Relaxed structures from a DFT study of Ta at the coincidence interface of Mo(110) with two sheets of graphene

They can include metastable forms and reference structures, such as a clean host or a free molecule. Learned potentials proposed many of the starting structures, and made any amorphous part.

A periodic cell (127 Mo and 1 Ta atoms), relaxed in r2SCAN+rVV10:
128
Lattice="12.5754 0 0 0 12.5754 0 0 0 12.5754" pbc="T T T"
Ta 0 0.001 -0.001
Mo 3.147 0.001 0
Mo 6.287 0.001 0
Mo 9.428 0.001 -0.001
Mo -0.001 3.147 0
Mo 3.147 3.148 -0.001
Mo 6.287 3.145 0
Mo 9.427 3.148 0
Mo 0 6.288 0
Mo 3.144 6.288 0
Mo 6.287 6.288 -0.001
Mo 9.431 6.288 0
Mo 0 9.429 0
Mo 3.147 9.428 -0.001
Mo 6.287 9.432 -0.001
Mo 9.428 9.428 0
Mo 1.584 1.585 1.583
Mo 4.719 1.573 1.571
Mo 7.856 1.572 1.572
Mo 10.991 1.585 1.584
Mo 1.572 4.719 1.571
Mo 4.716 4.716 1.572
Mo 7.859 4.716 1.572
Mo 11.003 4.72 1.572
Mo 1.571 7.857 1.571
Mo 4.715 7.86 1.572
Mo 7.859 7.86 1.572
Mo 11.003 7.857 1.572
Mo 1.584 10.992 1.583
Mo 4.719 11.004 1.571
Mo 7.856 11.004 1.572
Mo 10.991 10.992 1.584
Mo 0 0.001 3.147
Mo 3.147 0 3.147
Mo 6.287 0.001 3.144
Mo 9.427 0.001 3.147
Mo 0 3.148 3.147
Mo 3.143 3.144 3.143
Mo 6.287 3.144 3.143
Mo 9.432 3.144 3.143
Mo 0 6.288 3.144
Mo 3.143 6.288 3.143
Mo 6.287 6.288 3.144
Mo 9.431 6.288 3.143
Mo 0 9.428 3.147
Mo 3.143 9.432 3.143
Mo 6.287 9.432 3.143
Mo 9.432 9.432 3.143
Mo 1.572 1.573 4.718
Mo 4.715 1.573 4.715
Mo 7.859 1.573 4.715
Mo 11.003 1.572 4.718
Mo 1.572 4.716 4.715
Mo 4.716 4.717 4.716
Mo 7.858 4.717 4.716
Mo 11.003 4.716 4.715
Mo 1.572 7.86 4.715
Mo 4.716 7.859 4.716
Mo 7.858 7.859 4.716
Mo 11.003 7.86 4.715
Mo 1.572 11.004 4.718
Mo 4.715 11.004 4.715
Mo 7.859 11.004 4.715
Mo 11.003 11.004 4.719
Mo 0 0.001 6.287
Mo 3.144 0.001 6.287
Mo 6.287 0.001 6.287
Mo 9.431 0.001 6.288
Mo 0 3.145 6.287
Mo 3.143 3.144 6.287
Mo 6.287 3.145 6.287
Mo 9.431 3.144 6.287
Mo 0 6.288 6.287
Mo 3.144 6.288 6.287
Mo 6.287 6.288 6.287
Mo 9.43 6.288 6.287
Mo 0 9.432 6.287
Mo 3.143 9.432 6.287
Mo 6.287 9.431 6.287
Mo 9.431 9.432 6.287
Mo 1.572 1.573 7.856
Mo 4.715 1.573 7.859
Mo 7.859 1.573 7.859
Mo 11.003 1.573 7.856
Mo 1.572 4.716 7.859
Mo 4.716 4.717 7.858
Mo 7.858 4.717 7.858
Mo 11.003 4.716 7.859
Mo 1.572 7.86 7.859
Mo 4.716 7.859 7.858
Mo 7.858 7.859 7.858
Mo 11.003 7.86 7.859
Mo 1.572 11.004 7.856
Mo 4.715 11.004 7.859
Mo 7.859 11.003 7.859
Mo 11.003 11.004 7.856
Mo 0 0.001 9.428
Mo 3.147 0.001 9.427
Mo 6.287 0.001 9.431
Mo 9.427 0.001 9.428
Mo 0 3.148 9.427
Mo 3.143 3.144 9.432
Mo 6.287 3.144 9.431
Mo 9.432 3.144 9.432
Mo 0 6.288 9.43
Mo 3.143 6.288 9.431
Mo 6.287 6.288 9.43
Mo 9.431 6.288 9.431
Mo 0 9.428 9.428
Mo 3.143 9.433 9.432
Mo 6.287 9.432 9.431
Mo 9.432 9.432 9.432
Mo 1.584 1.585 10.99
Mo 4.719 1.573 11.003
Mo 7.856 1.573 11.003
Mo 10.991 1.585 10.991
Mo 1.572 4.72 11.003
Mo 4.715 4.716 11.003
Mo 7.859 4.716 11.002
Mo 11.003 4.719 11.003
Mo 1.571 7.857 11.003
Mo 4.715 7.86 11.002
Mo 7.859 7.86 11.002
Mo 11.003 7.857 11.003
Mo 1.583 10.992 10.991
Mo 4.719 11.004 11.003
Mo 7.856 11.004 11.003
Mo 10.991 10.992 10.991

A periodic cell (128 Mo and 1 Ta atoms), relaxed in r2SCAN+rVV10:
129
Lattice="12.5754 0 0 0 12.5754 0 0 0 12.5754" pbc="T T T"
Mo 9.382 0.025 0.023
Mo 12.504 0.045 0.035
Mo 3.094 3.211 0.036
Mo 6.25 3.189 0.033
Mo 9.394 3.166 0.027
Mo 12.527 3.187 0.021
Mo 3.113 6.333 0.023
Mo 12.548 6.32 0.029
Mo 6.248 9.469 0.044
Mo 12.527 9.464 0.032
Ta 3.01 0.129 0.119
Mo 6.26 0.085 0.078
Mo 6.238 6.295 0.055
Mo 9.428 6.286 0.065
Mo 3.056 9.455 0.077
Mo 9.42 9.475 0.055
Mo 1.494 1.645 1.627
Mo 4.687 1.645 1.636
Mo 7.828 1.604 1.601
Mo 10.954 1.603 1.597
Mo 7.824 4.737 1.603
Mo 10.978 4.736 1.592
Mo 1.536 4.76 1.597
Mo 4.675 4.76 1.601
Mo 1.534 7.888 1.601
Mo 4.679 7.897 1.604
Mo 7.826 7.888 1.64
Mo 10.975 7.89 1.603
Mo 1.494 11.029 1.638
Mo 7.817 11.034 1.603
Mo 10.955 11.04 1.601
Mo 4.673 11.041 1.664
Mo 3.092 0.046 3.189
Mo 6.252 0.038 3.183
Mo 9.387 0.027 3.169
Mo 12.518 0.031 3.178
Mo 3.108 3.195 3.179
Mo 6.248 3.175 3.169
Mo 9.392 3.157 3.161
Mo 12.54 3.174 3.164
Mo 3.111 6.327 3.17
Mo 6.246 6.314 3.163
Mo 9.411 6.302 3.152
Mo 12.558 6.321 3.162
Mo 3.101 9.462 3.184
Mo 6.247 9.467 3.172
Mo 9.4 9.466 3.162
Mo 12.539 9.466 3.168
Mo 1.525 1.613 4.748
Mo 4.676 1.615 4.742
Mo 7.824 1.597 4.739
Mo 10.966 1.592 4.739
Mo 1.547 4.747 4.739
Mo 4.671 4.748 4.74
Mo 7.826 4.717 4.713
Mo 11.01 4.703 4.708
Mo 1.541 7.889 4.739
Mo 4.682 7.898 4.739
Mo 7.824 7.891 4.688
Mo 10.995 7.885 4.712
Mo 1.524 11.038 4.742
Mo 4.673 11.041 4.72
Mo 7.817 11.032 4.739
Mo 10.966 11.04 4.739
Mo 9.553 6.162 6.181
Mo 9.39 0.027 6.314
Mo 12.526 0.035 6.312
Mo 3.068 0.07 6.277
Mo 6.257 0.06 6.293
Mo 9.407 3.137 6.302
Mo 3.103 3.187 6.314
Mo 6.249 3.164 6.308
Mo 12.547 3.166 6.316
Mo 0.001 6.306 6.303
Mo 3.111 6.324 6.314
Mo 6.217 6.259 6.26
Mo 3.078 9.456 6.292
Mo 6.239 9.472 6.32
Mo 9.451 9.492 6.261
Mo 12.548 9.464 6.308
Mo 8.133 7.572 7.431
Mo 4.552 11.161 7.683
Mo 1.53 1.608 7.889
Mo 4.666 1.629 7.876
Mo 7.826 1.605 7.88
Mo 10.965 1.595 7.888
Mo 1.543 4.748 7.888
Mo 4.671 4.732 7.879
Mo 7.837 4.697 7.867
Mo 10.995 4.716 7.893
Mo 1.534 7.886 7.88
Mo 4.667 7.89 7.88
Mo 11.017 7.875 7.866
Mo 1.508 11.048 7.876
Mo 7.821 11.049 7.879
Mo 10.98 11.043 7.878
Mo 7.076 8.65 9.109
Mo 9.382 0.026 9.458
Mo 12.524 0.037 9.457
Mo 3.083 0.056 9.468
Mo 6.251 0.125 9.453
Mo 3.103 3.19 9.458
Mo 6.249 3.171 9.459
Mo 9.395 3.168 9.457
Mo 12.538 3.176 9.461
Mo 6.245 6.208 9.468
Mo 3.115 6.33 9.459
Mo 9.401 6.312 9.454
Mo 12.546 6.318 9.458
Mo 3.011 9.461 9.451
Mo 9.509 9.47 9.469
Mo 12.543 9.465 9.46
Mo 5.563 10.143 9.683
Mo 1.496 1.643 11.014
Mo 7.824 1.612 11.037
Mo 10.95 1.604 11.028
Mo 4.666 1.656 11.042
Mo 7.833 4.723 11.042
Mo 10.965 4.749 11.023
Mo 1.535 4.764 11.029
Mo 4.671 4.752 11.037
Mo 1.527 7.891 11.038
Mo 4.694 7.9 11.03
Mo 10.991 7.881 11.043
Mo 1.482 11.049 11.043
Mo 7.813 11.024 11.029
Mo 10.962 11.044 11.038
Mo 7.923 7.791 11.264
Mo 4.479 11.239 11.351

A periodic cell (88 C, 95 Mo and 1 Ta atoms), relaxed in r2SCAN+rVV10 with the first 60 atoms held:
184
Lattice="1.8149 10.2666 0 -9.9819 5.1333 0 1.5356 -0.8638 19.158" pbc="T T T"
C -5.473 10.73 13.515
C -4.086 11.024 13.556
C -4.894 8.398 13.664
C -3.52 8.694 13.7
C -5.863 9.403 13.68
C -3.122 10.023 13.72
C -6.438 11.729 13.681
C -6.036 13.057 13.738
C -4.665 13.352 13.743
C -3.699 12.345 13.768
C -5.284 7.086 13.942
C -6.088 4.4 14.004
C 2.191 6.304 14.019
C -2.564 7.698 13.98
C -7.204 9.109 14.049
C -6.99 14.052 14.034
C -4.173 2.376 14.132
C -4.732 4.732 14.127
C -8.411 5.111 14.133
C -7.046 5.419 14.098
C -4.325 6.07 14.054
C -2.96 6.374 14.087
C -6.639 6.76 14.107
C -1.772 10.313 14.091
C 1.794 4.966 14.169
C 1.209 7.289 14.19
C -7.604 7.77 14.231
C -1.184 7.99 14.183
C 1.611 8.627 14.218
C -0.783 9.33 14.216
C 0.599 0.989 14.321
C -1.795 1.696 14.327
C 0.995 2.318 14.279
C -3.769 3.719 14.279
C -2.386 4.034 14.284
C 0.403 4.657 14.289
C -1.989 5.363 14.285
C -0.193 6.996 14.263
C 0.618 9.624 14.3
C -1.373 11.651 14.26
C -0.797 0.695 14.408
C -1.396 3.029 14.396
C 0.005 3.324 14.389
C -0.593 5.658 14.356
Mo -6.158 7.075 16.447
Mo 1.085 1.962 16.542
Mo -7.962 4.524 16.469
Mo -5.227 4.489 16.457
Mo -2.489 4.467 16.54
Mo -3.43 7.044 16.461
Mo 2.043 7.047 16.482
Mo -0.707 7.073 16.534
Mo -7.042 9.609 16.457
Mo -4.327 9.641 16.536
Mo -1.64 9.649 16.503
Mo 1.114 9.608 16.546
Mo -5.235 12.199 16.531
Mo -2.529 12.222 16.48
Mo -1.604 1.899 16.568
Mo 0.206 4.518 16.552
Mo -0.413 2.796 1.745
Mo -9.494 5.365 1.742
Mo -6.782 5.374 1.732
Mo -4.058 5.374 1.742
Mo -1.322 5.367 1.745
Mo -7.679 7.935 1.727
Mo -4.963 7.94 1.734
Mo 0.49 7.936 1.749
Mo -8.586 10.505 1.742
Mo -5.87 10.504 1.732
Mo -3.145 10.498 1.745
Mo -6.775 13.069 1.736
Mo -4.057 13.069 1.739
Mo -3.147 2.802 1.751
Mo -2.228 7.929 1.75
Mo -0.422 10.501 1.751
Mo -1.329 1.521 3.976
Mo -7.681 4.087 3.962
Mo -4.959 4.093 3.959
Mo -2.228 4.091 3.971
Mo 0.486 4.09 3.966
Mo -8.592 6.651 3.969
Mo -5.873 6.66 3.957
Mo -3.134 6.65 3.968
Mo -0.414 6.662 3.986
Mo -6.781 9.222 3.958
Mo -4.044 9.221 3.958
Mo -1.322 9.221 3.974
Mo 1.392 9.225 3.974
Mo -7.683 11.794 3.969
Mo -4.96 11.792 3.96
Mo -2.228 11.789 3.97
Mo -4.955 7.94 6.148
Mo -5.866 10.511 6.141
Mo 0.499 0.238 6.205
Mo -3.138 2.823 6.195
Mo -0.425 2.801 6.206
Mo -6.774 5.373 6.178
Mo -4.056 5.377 6.179
Mo -1.338 5.365 6.224
Mo 1.375 5.371 6.196
Mo -7.702 7.936 6.182
Mo -2.232 7.932 6.209
Mo 0.484 7.941 6.227
Mo -3.117 10.517 6.174
Mo -0.385 10.5 6.229
Mo -6.795 13.09 6.19
Mo -4.033 13.087 6.174
Mo -1.339 1.56 8.325
Mo -2.224 4.101 8.339
Mo -5.862 6.647 8.316
Mo -6.758 9.192 8.306
Mo -4.079 9.258 8.305
Mo -4.947 11.822 8.302
Mo -7.65 4.11 8.354
Mo -4.923 4.08 8.355
Mo 0.489 4.117 8.415
Mo -0.411 6.643 8.415
Mo -8.61 6.689 8.37
Mo -3.154 6.676 8.385
Mo -1.366 9.231 8.398
Mo -7.643 11.755 8.358
Mo -2.219 11.776 8.381
Ta 1.383 9.205 8.606
C -5.067 10.607 10.429
C -5.871 7.98 10.462
C -4.471 8.275 10.508
C -4.074 9.604 10.538
C -2.687 9.924 10.545
C -6.468 10.312 10.468
C -4.666 11.941 10.53
C -5.663 12.942 10.488
C -7.077 4.014 10.597
C -5.674 4.307 10.646
C -5.274 5.646 10.626
C -6.269 6.644 10.574
C -6.867 8.982 10.553
C -7.454 11.318 10.604
C -3.273 12.251 10.632
C -7.06 12.648 10.607
C -8.065 5.005 10.704
C 1.149 5.868 10.652
C -7.668 6.346 10.673
C -3.494 7.264 10.682
C -2.123 7.57 10.694
C -8.257 8.668 10.654
C -1.717 8.916 10.682
C -2.285 11.264 10.738
C 1.329 2.197 10.833
C -4.688 3.321 10.787
C 0.743 4.528 10.786
C -3.888 5.938 10.782
C 0.189 6.882 10.781
C -1.169 6.554 10.855
C 0.599 8.216 10.884
C 1.964 8.515 10.893
C -0.361 9.241 10.874
C 2.356 9.845 10.939
C -3.336 3.614 11.135
C -0.6 4.232 11.141
C -2.934 4.941 11.083
C -1.566 5.24 11.12
C -0.948 11.557 11.135
C -0.418 0.581 11.202
C -0.018 1.91 11.206
C 0.021 10.556 11.177
C -2.375 2.615 11.326
C -0.987 2.911 11.348
Mo -6.163 3.218 18.65
Mo -7.05 5.781 18.642
Mo -4.33 5.793 18.637
Mo -5.224 8.356 18.644
Mo 0.213 0.651 18.71
Mo -3.448 3.214 18.682
Mo -0.699 3.219 18.723
Mo 2.048 3.228 18.671
Mo -1.609 5.787 18.7
Mo 1.135 5.794 18.677
Mo -2.511 8.341 18.673
Mo 0.206 8.348 18.685
Mo 2.923 8.357 18.674
Mo -6.143 10.933 18.653
Mo -3.435 10.906 18.665
Mo -0.722 10.906 18.69

A periodic cell (88 C, 95 Mo and 1 Ta atoms), relaxed in r2SCAN+rVV10 with the first 60 atoms held:
184
Lattice="1.8149 10.2666 0 -9.9819 5.1333 0 1.5356 -0.8638 19.158" pbc="T T T"
C -5.473 10.73 13.515
C -4.086 11.024 13.556
C -4.894 8.398 13.664
C -3.52 8.694 13.7
C -5.863 9.403 13.68
C -3.122 10.023 13.72
C -6.438 11.729 13.681
C -6.036 13.057 13.738
C -4.665 13.352 13.743
C -3.699 12.345 13.768
C -5.284 7.086 13.942
C -6.088 4.4 14.004
C 2.191 6.304 14.019
C -2.564 7.698 13.98
C -7.204 9.109 14.049
C -6.99 14.052 14.034
C -4.173 2.376 14.132
C -4.732 4.732 14.127
C -8.411 5.111 14.133
C -7.046 5.419 14.098
C -4.325 6.07 14.054
C -2.96 6.374 14.087
C -6.639 6.76 14.107
C -1.772 10.313 14.091
C 1.794 4.966 14.169
C 1.209 7.289 14.19
C -7.604 7.77 14.231
C -1.184 7.99 14.183
C 1.611 8.627 14.218
C -0.783 9.33 14.216
C 0.599 0.989 14.321
C -1.795 1.696 14.327
C 0.995 2.318 14.279
C -3.769 3.719 14.279
C -2.386 4.034 14.284
C 0.403 4.657 14.289
C -1.989 5.363 14.285
C -0.193 6.996 14.263
C 0.618 9.624 14.3
C -1.373 11.651 14.26
C -0.797 0.695 14.408
C -1.396 3.029 14.396
C 0.005 3.324 14.389
C -0.593 5.658 14.356
Mo -6.158 7.075 16.447
Mo 1.085 1.962 16.542
Mo -7.962 4.524 16.469
Mo -5.227 4.489 16.457
Mo -2.489 4.467 16.54
Mo -3.43 7.044 16.461
Mo 2.043 7.047 16.482
Mo -0.707 7.073 16.534
Mo -7.042 9.609 16.457
Mo -4.327 9.641 16.536
Mo -1.64 9.649 16.503
Mo 1.114 9.608 16.546
Mo -5.235 12.199 16.531
Mo -2.529 12.222 16.48
Mo -1.604 1.899 16.568
Mo 0.206 4.518 16.552
Mo -3.146 2.8 1.749
Mo -0.414 2.797 1.744
Mo -9.493 5.363 1.736
Mo -6.781 5.371 1.73
Mo -4.057 5.372 1.744
Mo -1.321 5.366 1.75
Mo -7.68 7.932 1.728
Mo -4.964 7.938 1.734
Mo -2.231 7.927 1.748
Mo 0.488 7.932 1.745
Mo -8.586 10.501 1.74
Mo -5.871 10.5 1.731
Mo -3.144 10.494 1.743
Mo -6.776 13.066 1.735
Mo -4.057 13.067 1.737
Mo -0.422 10.498 1.751
Mo -1.325 1.518 3.973
Mo -7.683 4.087 3.958
Mo -4.958 4.091 3.958
Mo -2.228 4.088 3.976
Mo 0.488 4.085 3.968
Mo -8.592 6.65 3.964
Mo -3.138 6.649 3.967
Mo -5.872 6.659 3.956
Mo -0.418 6.652 3.977
Mo -6.781 9.22 3.959
Mo -4.044 9.216 3.959
Mo -1.322 9.213 3.973
Mo 1.39 9.218 3.973
Mo -7.685 11.788 3.964
Mo -4.956 11.784 3.953
Mo -2.229 11.788 3.966
Mo -5.867 10.506 6.139
Mo 0.493 0.231 6.201
Mo -3.135 2.816 6.194
Mo -0.427 2.789 6.212
Mo -6.78 5.373 6.176
Mo -4.06 5.377 6.18
Mo -1.344 5.366 6.224
Mo 1.366 5.366 6.205
Mo -7.704 7.928 6.184
Mo -4.958 7.936 6.152
Mo -2.225 7.929 6.22
Mo 0.494 7.939 6.225
Mo -3.116 10.512 6.172
Mo -0.397 10.505 6.208
Mo -6.776 13.074 6.163
Mo -4.034 13.086 6.167
Mo -1.331 1.517 8.329
Mo -7.678 4.116 8.34
Mo -4.94 4.081 8.348
Mo -2.23 4.08 8.333
Mo -5.875 6.648 8.316
Mo -6.76 9.2 8.315
Mo -4.076 9.266 8.312
Mo -4.944 11.831 8.29
Mo 0.494 4.089 8.424
Mo -8.611 6.669 8.389
Mo -3.177 6.684 8.405
Mo -1.346 9.237 8.41
Mo 1.39 9.195 8.408
Mo -7.633 11.754 8.35
Mo -2.211 11.78 8.367
Ta -0.421 6.644 8.52
C -5.084 10.674 10.43
C -5.891 8.048 10.465
C -4.489 8.341 10.517
C -4.092 9.669 10.54
C -2.703 9.986 10.546
C -6.489 10.383 10.457
C -4.684 12.007 10.518
C -5.683 13.011 10.481
C -7.098 4.081 10.586
C -5.694 4.373 10.636
C -5.292 5.713 10.625
C -6.289 6.709 10.578
C -6.888 9.049 10.559
C -7.472 11.389 10.609
C -3.289 12.317 10.604
C -7.078 12.72 10.587
C -8.086 5.076 10.725
C 1.13 5.939 10.679
C -7.687 6.415 10.705
C -3.512 7.329 10.685
C -2.136 7.631 10.71
C -8.278 8.738 10.691
C -1.735 8.981 10.708
C -2.3 11.33 10.719
C -4.705 3.388 10.763
C 0.724 4.596 10.83
C -3.904 6.004 10.788
C 1.94 8.598 10.817
C 1.312 2.266 10.874
C -1.185 6.621 10.941
C 0.175 6.952 10.86
C 0.577 8.289 10.873
C -0.384 9.309 10.915
C 2.339 9.919 10.952
C -3.352 3.681 11.118
C -2.952 5.008 11.105
C -0.963 11.625 11.118
C -0.432 0.646 11.231
C -0.033 1.975 11.243
C -0.614 4.3 11.207
C -1.584 5.308 11.192
C 0.004 10.62 11.187
C -2.391 2.681 11.317
C -1.003 2.977 11.382
Mo -6.163 3.217 18.647
Mo -7.05 5.78 18.642
Mo -4.331 5.792 18.638
Mo -5.224 8.354 18.642
Mo 0.213 0.649 18.708
Mo -3.448 3.212 18.68
Mo -0.699 3.219 18.722
Mo 2.048 3.226 18.674
Mo -1.609 5.786 18.701
Mo 1.134 5.793 18.677
Mo -2.511 8.339 18.672
Mo 0.206 8.346 18.684
Mo 2.923 8.355 18.674
Mo -6.143 10.931 18.653
Mo -3.435 10.904 18.664
Mo -0.722 10.904 18.69

A periodic cell (88 C, 95 Mo and 1 Ta atoms), relaxed in r2SCAN+rVV10 with the first 60 atoms held:
184
Lattice="1.8149 10.2666 0 -9.9819 5.1333 0 1.5356 -0.8638 19.158" pbc="T T T"
C -5.473 10.73 13.515
C -4.086 11.024 13.556
C -4.894 8.398 13.664
C -3.52 8.694 13.7
C -5.863 9.403 13.68
C -3.122 10.023 13.72
C -6.438 11.729 13.681
C -6.036 13.057 13.738
C -4.665 13.352 13.743
C -3.699 12.345 13.768
C -5.284 7.086 13.942
C -6.088 4.4 14.004
C 2.191 6.304 14.019
C -2.564 7.698 13.98
C -7.204 9.109 14.049
C -6.99 14.052 14.034
C -4.173 2.376 14.132
C -4.732 4.732 14.127
C -8.411 5.111 14.133
C -7.046 5.419 14.098
C -4.325 6.07 14.054
C -2.96 6.374 14.087
C -6.639 6.76 14.107
C -1.772 10.313 14.091
C 1.794 4.966 14.169
C 1.209 7.289 14.19
C -7.604 7.77 14.231
C -1.184 7.99 14.183
C 1.611 8.627 14.218
C -0.783 9.33 14.216
C 0.599 0.989 14.321
C -1.795 1.696 14.327
C 0.995 2.318 14.279
C -3.769 3.719 14.279
C -2.386 4.034 14.284
C 0.403 4.657 14.289
C -1.989 5.363 14.285
C -0.193 6.996 14.263
C 0.618 9.624 14.3
C -1.373 11.651 14.26
C -0.797 0.695 14.408
C -1.396 3.029 14.396
C 0.005 3.324 14.389
C -0.593 5.658 14.356
Mo -6.158 7.075 16.447
Mo 1.085 1.962 16.542
Mo -7.962 4.524 16.469
Mo -5.227 4.489 16.457
Mo -2.489 4.467 16.54
Mo -3.43 7.044 16.461
Mo 2.043 7.047 16.482
Mo -0.707 7.073 16.534
Mo -7.042 9.609 16.457
Mo -4.327 9.641 16.536
Mo -1.64 9.649 16.503
Mo 1.114 9.608 16.546
Mo -5.235 12.199 16.531
Mo -2.529 12.222 16.48
Mo -1.604 1.899 16.568
Mo 0.206 4.518 16.552
Mo -0.409 2.794 1.742
Mo -9.489 5.36 1.737
Mo -6.775 5.369 1.731
Mo -4.053 5.369 1.745
Mo -1.318 5.363 1.749
Mo -7.676 7.928 1.729
Mo -4.959 7.934 1.736
Mo 0.49 7.931 1.745
Mo -8.581 10.497 1.738
Mo -5.867 10.496 1.731
Mo -3.14 10.49 1.747
Mo -0.419 10.498 1.743
Mo -6.772 13.065 1.731
Mo -4.054 13.063 1.735
Mo -3.143 2.8 1.753
Mo -2.228 7.924 1.751
Mo -1.323 1.513 3.97
Mo -7.673 4.084 3.957
Mo -4.951 4.092 3.964
Mo -2.222 4.082 3.973
Mo 0.489 4.081 3.968
Mo -8.584 6.649 3.962
Mo -3.131 6.643 3.971
Mo -0.411 6.646 3.974
Mo -5.865 6.656 3.959
Mo -6.771 9.214 3.961
Mo -4.043 9.21 3.961
Mo -1.319 9.203 3.98
Mo 1.396 9.219 3.965
Mo -7.681 11.785 3.962
Mo -4.951 11.783 3.951
Mo -2.226 11.782 3.963
Mo -5.861 10.499 6.138
Mo 0.502 0.231 6.192
Mo -3.126 2.81 6.19
Mo -0.413 2.785 6.207
Mo -6.771 5.371 6.18
Mo -4.052 5.371 6.19
Mo -1.343 5.368 6.233
Mo 1.377 5.357 6.188
Mo -7.694 7.924 6.186
Mo -4.936 7.919 6.176
Mo -2.219 7.928 6.212
Mo 0.499 7.94 6.219
Mo -3.114 10.505 6.17
Mo -0.394 10.505 6.208
Mo -6.771 13.071 6.152
Mo -4.026 13.077 6.166
Mo -1.328 1.501 8.326
Mo -2.217 4.04 8.33
Mo -7.68 4.114 8.332
Mo -4.922 4.063 8.341
Mo -5.882 6.651 8.345
Mo -6.767 9.203 8.312
Mo -4.071 9.259 8.325
Mo -7.635 11.757 8.323
Mo -4.955 11.832 8.286
Mo 0.493 4.101 8.414
Mo -0.369 6.637 8.417
Mo -8.61 6.669 8.39
Mo -1.335 9.233 8.391
Mo 1.405 9.191 8.393
Mo -2.217 11.76 8.372
Ta -3.123 6.669 8.556
C -6.553 10.447 10.441
C -5.15 10.742 10.442
C -5.957 8.113 10.483
C -4.158 9.737 10.544
C -2.771 10.053 10.543
C -4.75 12.072 10.518
C -7.145 12.784 10.548
C -5.748 13.076 10.473
C -7.165 4.145 10.585
C -5.763 4.442 10.63
C 1.059 5.996 10.608
C -6.358 6.774 10.602
C -4.555 8.409 10.559
C -6.953 9.113 10.557
C -7.541 11.453 10.572
C -3.354 12.386 10.569
C -4.772 3.458 10.745
C -8.155 5.141 10.728
C -5.364 5.784 10.661
C -7.757 6.479 10.723
C 0.093 7.01 10.72
C -8.341 8.802 10.714
C -1.808 9.043 10.713
C -2.364 11.396 10.692
C 0.659 4.659 10.816
C -3.589 7.408 10.822
C -2.223 7.707 10.81
C 0.505 8.352 10.766
C 1.869 8.661 10.768
C 1.247 2.334 10.901
C -3.982 6.079 10.871
C -1.263 6.683 10.873
C -0.452 9.372 10.852
C 2.269 9.982 10.933
C -2.841 1.424 11.082
C -3.42 3.745 11.111
C -3.022 5.074 11.13
C -0.06 10.685 11.133
C -0.501 0.71 11.203
C -0.681 4.369 11.194
C -1.65 5.371 11.181
C -0.101 2.042 11.252
C -2.457 2.746 11.3
C -1.071 3.042 11.376
Mo -6.162 3.215 18.647
Mo -7.047 5.779 18.642
Mo -4.33 5.79 18.639
Mo -5.221 8.352 18.642
Mo 0.214 0.648 18.711
Mo -3.445 3.212 18.681
Mo -0.698 3.216 18.721
Mo 2.049 3.224 18.674
Mo -1.607 5.784 18.702
Mo 1.135 5.792 18.677
Mo -2.51 8.338 18.672
Mo 0.207 8.345 18.683
Mo 2.925 8.354 18.671
Mo -6.142 10.929 18.653
Mo -3.432 10.903 18.665
Mo -0.721 10.903 18.686
